With MACE-MPA-0 (machine-learned potential), we obtain for TaCr₂B₄ in Immm a bulk modulus of 289 GPa.

With DFT (r2SCAN), we obtain for SrPdAl in P6̄2m a lowest optical phonon at the zone centre (negative if imaginary) of 49.19 cm⁻¹.

Calculations on PbGe₃ in P4̄m2 (keeping the SnGe₃ lattice) with HSEsol yield a calculated band gap of 0.00 eV.

Calculations on ZrGe2Si3N8 in Cc with hybrid DFT (HSE06) yield a calculated smallest direct gap of 4.446 eV.

Calculations on SnHg₄SeTe₄ in I4/mmm with PET-MAD-S 1.6 (machine-learned potential) yield a bulk modulus of 47 GPa.

Calculations on ordered In₀.₆Al₀.₄As₀.₄Sb₀.₆ in Cm (biaxial ε∥ = +2%, (001) plane) with DFT (r2SCAN) yield an energy relative to the unstrained cell of 6.716 meV/atom and a mean in-plane stress, positive in tension of 1.767 GPa.

With DFT (r2SCAN), we obtain for Ba3Ag3Cd2InGe6 in F222 (+1.12% shear strain between [010] and [100]) a density of states within about 0.4 eV of the Fermi level of 0.246 states/eV per atom, an energy relative to the unstrained cell of 0.391 meV/atom and a shear stress of 0.462 GPa.

Calculations on Pt3Co4Ge4 in P3m1 with PET-OMat-S (machine-learned potential) (remark: without LO-TO splitting) yield a highest zone-center phonon of 300 cm⁻¹.

Calculations on ZrPd₅Ag₂ in I4/mmm with EAM (force field) yield an elastic constant C44 of 52.40 GPa, a Poisson's ratio (Hill average) of 0.391, a longitudinal speed of sound in a polycrystal of 4.040 km/s, a transverse speed of sound in a polycrystal of 1.707 km/s and an elastic Debye temperature of 225.9 K.

Experiment gives unstrained ZnS (4H, P63mc) a band gap of 3.85 eV. With LDA (VWN), we obtain for 4H-zinc monosulfide ([0001], [11̄00] shear strain component = +5.4%) a calculated smallest direct gap of 1.745 eV.

With N12-SX, we obtain for Ba₂Hf₁₃O₂₂ in Cmce (keeping the Ba₂Ti₁₃O₂₂ lattice) a calculated band gap of 0.00 eV.

Calculations on Zn₄P in Pm3̄m with hybrid DFT (HSE06) yield a calculated band gap of 0.00 eV.

Calculations on Mg₅HgS₄Se₂ in P3m1 (biaxial ε∥ = -4.5%, (112̄0) plane) with MGGAC yield a hole mass (harmonic mean over directions) of 0.675 m_e and a median energy of the optical transitions of 7.645 eV.

Calculations on ScAlPAs in I41md with DFT (r2SCAN) yield a volume of 18.7 Å³ per atom.

Calculations on SnMn₂SeS₂ in C2/m (keeping the SnPt₂SeS₂ lattice) with DFT (r2SCAN) yield a density of states within about 0.4 eV of the Fermi level of 0.239 states/eV per atom, a spin polarisation near the Fermi level of -27.31 % and a largest spin moment on one atom of 4.446 μB.

Calculations on Sc2SbS in Pmmn with HSEsol yield a density of states within about 0.2 eV of the Fermi level of 0.391 states/eV per atom.

With PET-MAD-S 1.6+D3(BJ) (machine-learned potential), we obtain for dicesium zinc tetraiodide in P2₁/m (keeping the Cs₂CdI₄ lattice) a shear modulus (Hill average) of 4.36 GPa, a Young's modulus (Hill average) of 10.86 GPa, a Poisson's ratio (Hill average) of 0.246, a longitudinal speed of sound in a polycrystal of 1.757 km/s, a transverse speed of sound in a polycrystal of 1.020 km/s and an elastic Debye temperature of 93.04 K.

With PBEsol+DMFT, we obtain for Mn₄FeRu₃Ni₄In₄ in P4̄3m a largest lasting moment of a d shell in the paramagnet of 3.636 μB and a largest instantaneous moment of a d shell of 3.785 μB.

Measurements on YOs2 (P63/mmc) find a band gap of 0 eV (C14, a metal, no gap). With DFT (r2SCAN), we obtain for C14 YOs₂ a calculated band gap of 0.00 eV.

Calculations on Ca2HfZr3Ir4 in C222 with DFT (PBEsol) yield a volume of 21.8 Å³ per atom.

With r²SCAN+rVV10, we obtain for CrGa₂S₄ in P3̄m1 a magnetic moment of 0.55 μB per atom.

Calculations on V₃FeCo₄ in I4/mmm (under 7.5 GPa) with MACE-MPA-0 (machine-learned potential) yield a volume of 11.0 Å³ per atom.

With DFT (PBEsol), we obtain for SrBiO₃ in P2₁/c (remark: doubtful) a hole mass (harmonic mean over directions) of 0.945 m_e.

Calculations on In2GaAlN4 in Amm2 with HSE06+BSE yield a median energy of the optical transitions of 6.171 eV.

With DFT (r2SCAN), we obtain for BaSrRhGe in R3m (-2% biaxial strain in the (0001) plane) a lattice constant a of 4.257 Å, a lattice constant c of 26.03 Å, a density of 4.883 g/cm³, a mean distance to the nearest neighbour of 2.861 Å, a shortest distance from Ge to its first shell of neighbours of 2.459 Å and a longest distance from Ge to its first shell of neighbours of 2.459 Å.

With hybrid DFT (HSE06), we obtain for AlCoNi2C in P4/mmm a density of states within about 0.2 eV of the Fermi level of 0.146 states/eV per atom, a spin polarisation near the Fermi level of 34.77 % and a largest spin moment on one atom of 1.524 μB.

Calculations on IrMn3Ag2 in Pm with DFT (PBEsol) yield a formation energy of 0.25 eV per atom.

Calculations on YbRuSe₃ in Pnma with r²SCAN+rVV10 (remark: doubtful: it includes the strain energy of another functional's geometry) yield a formation energy of -1.02 eV per atom.

With DFT (PBEsol), we obtain for Ba₂Lu₂O₅ in Ima2 (biaxial ε∥ = +1.5%, (100) plane) a volume of 17.7 Å³ per atom.

Calculations on rutile ruthenia with PBEsol+DMFT yield a largest lasting moment of a d shell in the paramagnet of 0.690 μB, a largest instantaneous moment of a d shell of 1.676 μB and a mass enhancement of the quasiparticles of 1.692.

With DFT (r2SCAN), we obtain for ScHf2N3 in P-3m1 a volume of 11.5 Å³ per atom.

Calculations on RhRu5 in Cmmm with hybrid DFT (HSE06) yield a density of states within about 0.2 eV of the Fermi level of 0.761 states/eV per atom, a shear modulus (Hill average) of 233.3 GPa, a Young's modulus (Hill average) of 572.1 GPa, a Poisson's ratio (Hill average) of 0.226, a longitudinal speed of sound in a polycrystal of 7.213 km/s and a transverse speed of sound in a polycrystal of 4.290 km/s.